tetragonal Cu2O2Sr (space group I41/amd), -1% uniaxial strain along [001] / rigid-ion Morse (force field) (remark: doubtful: it relaxed to a cell whose proportions differ from the given one's by over 8%) / E_strained − E_unstrained 0.705 meV per atom / tension-positive uniaxial stress -1.671 GPa
GeC (space group R-3m), -1% biaxial strain in the (0001) plane / DFT-r2SCAN / E_strained − E_unstrained 3.763 meV per atom / average in-plane stress (σ_xx + σ_yy)/2 (tensile > 0) -4.830 GPa
B2 NiAl (space group Pm-3m), +2.25% shear strain between [001] and [110] / PET-OMAD-S (machine-learned potential) / E_strained − E_unstrained 2.073 meV per atom / shear stress 2.535 GPa
orthorhombic CuNi2Pt2Ru3 (space group Fmmm), -1% biaxial strain in the (001) plane / PET-MAD-S 1.6 (machine-learned potential) / E_strained − E_unstrained 2.696 meV per atom / average in-plane stress (σ_xx + σ_yy)/2 (tensile > 0) -3.429 GPa
half-Heusler GaPtTa, -1% uniaxial strain along [110] / PET-OMAD-S (machine-learned potential) / E_strained − E_unstrained 1.052 meV per atom / tension-positive uniaxial stress -1.861 GPa
antiperovskite Sr3NSb (space group Pm-3m), -3% biaxial strain in the (001) plane, other dimensions held / DFT-r2SCAN / E_strained − E_unstrained 22.89 meV per atom / average in-plane stress (σ_xx + σ_yy)/2 (tensile > 0) -4.638 GPa
rhombohedral BaO3Ti, +2.25% uniaxial strain along [11-20], other dimensions held / DFT-r2SCAN / E_strained − E_unstrained 4.994 meV per atom / tension-positive uniaxial stress 5.235 GPa
cubic F6GaY (space group Fm-3m), +2% biaxial strain in the (001) plane, other dimensions held / DFT-r2SCAN / E_strained − E_unstrained 10.46 meV per atom / average in-plane stress (σ_xx + σ_yy)/2 (tensile > 0) 4.753 GPa
orthorhombic Al2GaN3 (space group Immm), -0.8% uniaxial strain along [010] / DFT-r2SCAN / E_strained − E_unstrained 0.596 meV per atom / tension-positive uniaxial stress -2.666 GPa
tetragonal Ni2Sc3Zn (space group P4/mmm), -2.4% biaxial strain in the (100) plane / PET-OMat-S (machine-learned potential) / E_strained − E_unstrained 7.799 meV per atom / average in-plane stress (σ_xx + σ_yy)/2 (tensile > 0) -3.146 GPa
monoclinic LiO (space group C2/m), -2.4% uniaxial strain along [010] / DFT (LDA) / E_strained − E_unstrained 1.531 meV per atom / tension-positive uniaxial stress -2.189 GPa
orthorhombic FeS2, +0.75% biaxial strain in the (001) plane / PET-OMat-S (machine-learned potential) / E_strained − E_unstrained 1.551 meV per atom / average in-plane stress (σ_xx + σ_yy)/2 (tensile > 0) 2.391 GPa
monoclinic LaO8Ta2Y (space group P2), -1.2% biaxial strain in the (001) plane / DFT-PBEsol / E_strained − E_unstrained 2.923 meV per atom / average in-plane stress (σ_xx + σ_yy)/2 (tensile > 0) -3.100 GPa
orthorhombic Ag2In (space group Cmcm), +0.75% biaxial strain in the (001) plane / SevenNet-0 (machine-learned potential) / E_strained − E_unstrained 0.454 meV per atom / average in-plane stress (σ_xx + σ_yy)/2 (tensile > 0) 0.470 GPa
hexagonal Ga2PtRhTi2 (space group P-6m2), +1.6% biaxial strain in the (0001) plane / SevenNet-l3i5 (machine-learned potential) / E_strained − E_unstrained 6.592 meV per atom / average in-plane stress (σ_xx + σ_yy)/2 (tensile > 0) 4.230 GPa
rhombohedral Hg4Se2Te5Zn3 (space group R3m), +1.6% biaxial strain in the (11-20) plane / DFT-PBEsol / E_strained − E_unstrained 3.544 meV per atom / average in-plane stress (σ_xx + σ_yy)/2 (tensile > 0) 1.213 GPa